r2SCAN, from the Fermi surface predicts that Ag3Hg2Y3 in P-62m has a mean plasma frequency of 3.49 eV.
r²SCAN gives CuGaZr in P63/mmc a volume of 16.5 Å³ per atom.
r²SCAN gives CuScSi in P63mc a density of 4.83 g/cm³, an energy above competing phases of -47 meV/atom, a cohesive energy of 4.89 eV/atom and a states at Fermi level of 0.12 per eV per atom. As measured, CuScSi (TiNiSi type, Pnma) has a density of 4.81 g/cm³ (X-ray density, X-ray diffraction).
phonons alone in PBEsol, at 300 K predicts that Al5NiSc in P4/mmm has a mean free path of electrons at 300 K of 16.7 nm.
r2SCAN+rVV10 gives CuRu2Sb in Fm-3m a volume of 14.3 Å³ per atom.
r²SCAN gives PdSnY in P-6m2 a density of 7.80 g/cm³, a cohesive energy of 4.77 eV/atom and a states at Fermi level of 0.444 per eV per atom.
r²SCAN predicts that Al2MgNi in Cmcm has a net magnetic moment of 0.00 μB per atom.
GGA-PBE gives HMn2N in P4/mmm (compare: elements) a volume in PBE of 7.92 Å³ per atom, a formation energy in PBE of -0.171 eV per atom and a largest moment on an atom in PBE of 2.28 μB.
r²SCAN gives tetradymite-type SSb2Te2 a formation energy of -0.18 eV per atom.
r²SCAN predicts that Tb2Pd4AsP3 in P4mm (remark: 4f moments left out) has a net magnetic moment of 0.00 μB per atom.
r2SCAN+rVV10 gives CaI3In in Cmcm a mean electron effective mass of 0.58 electron masses.
r²SCAN gives Al4GaW in P6322 a resistivity at 300 K of a square wire 8 nm wide in r2SCAN of 34.4 μΩ cm.